Simulation summary

At the HISS level, CuAgZn2 (Fm-3m) shows a lowest zone-centre optic mode frequency (negative when imaginary) of 119.7 cm^-1.

At the vdW-DF3-opt1 level, hexagonal tantalum heminitride (#162) shows an atomic volume of 13.2 Å³ per atom.